Simulation summary

With DD-r²SCAN, we obtain for interstitial H in MgO in Fm-3m (net spin 1 μB at charge 0 and 0 μB at charge -1) (remark: one charge is never the lowest (negative U); such values missed their lab check) a reorganization energy in charge state 0, from the optimized geometry of charge state -1 of 2.01 eV, a Huang–Rhys factor for lattice relaxation after the charge-state change -1 → 0, evaluated in charge state 0 of 30, an effective phonon energy at charge 0, 0/-1 configuration coordinate of 63 meV, a reorganization energy in charge state -1, from the optimized geometry of charge state 0 of 2.27 eV, a Huang–Rhys factor for lattice relaxation after the charge-state change 0 → -1, evaluated in charge state -1 of 32 and an effective phonon energy at charge -1, 0/-1 configuration coordinate of 68 meV.
With r²SCAN+rVV10, we obtain for the reaction O-H* + O-SnMe(NMe2)2* → (O)2SnMe(NMe2)* + HNMe2 (later ligand exchange; following O-H* + SnMe(NMe2)3 → O-SnMe(NMe2)2* + HNMe2; the grafted Sn is bonded to one O and one OH of the surface) on hydroxylated rutile SnO2(110), with 4.7 terminal OH and 4.7 bridging OH per nm² (1.29 nm² cell) (remark: this method missed its lab check on barriers; sensitive to the slab's thickness) an activation energy of 0.35 eV.
With PBE0-D3(BJ)//ωB97X-D3(BJ), we obtain for gaseous AlMe2(hmds) (name: (bis(trimethylsilyl)amido)dimethylaluminium) (remark: not checked against measurements) an adiabatic ionisation energy of 7.69 eV.
Calculations on Hf on Al's site in luzonite Ga3AlAs4 in P-43m (an ordered alloy) with HSE06 (remark: this method missed its lab check) yield a max. stable charge state q of 1 e and a q_min (lowest stable charge state) of 0.00 e.
With r²SCAN+rVV10, we obtain for an unsupported 8-cation-layer Hf0.5Zr0.5O2 (101) slab cleaved from the monoclinic P21/c phase (Hf and Zr on alternating planes, each surface covered with 3 H2O per 41 Å² cell) (remark: not checked against measurements) a diagonal component of the surface stress tensor along the 5.21 Å cell edge (tension positive) of 1.23 N/m, a τ_⊥ (surface stress normal to the 5.21 Å cell edge, tension positive) of -1.14 N/m and a magnitude of the surface stress f_xy (x along the 5.21 Å cell edge) of 0.02 N/m.
Calculations on cleavage through a sheet of Ag on Rh sites in the (111) plane of rhodium (Rh) in Fm-3m, No. 225 (Ag coverage 4.0 atoms nm⁻² or 1 per 4 primitive 1×1 cells, no net cell charge, cleavage through a 2.19 Å interlayer gap) with r²SCAN+rVV10 on r²SCAN geometries (remark: not checked against measurements; r2SCAN probably overstates the clean faces' magnetism) yield a change in rigid work of separation per Ag atom relative to the pure crystal of -0.87 eV, a rigid-block cohesive strength estimated at the separation of maximum traction in r2SCAN of 32.6 GPa and a peak traction change Δσ_max/σ_max,0 relative to the pure crystal (estimated at the r²SCAN peak opening) of -12.1 %.
With DD-PBE0, we obtain for interstitial H in amorphous In-Mg oxide (In:Mg = 5:1) (mean over sites) (remark: a learned potential made the glass; not checked against measurements) a +1/-1 charge-state transition level measured downward from the CBM (non-hydride configurations excluded at -1) of -0.98 eV.
Calculations on an O atom (bonded to 3 In and 1 Zn at 2.04 to 2.22 Å) in non-crystalline In–Ga–Zn oxide with [In]:[Ga]:[Zn] = 3:2:1 (melt-quench model no. 7, without defects) with r2SCAN (remark: such values missed their lab check; a learned potential made the glass) yield an oxygen-17 quadrupolar coupling C_Q of 3.48 MHz and an asymmetry parameter η of the electric field gradient tensor of 0.80.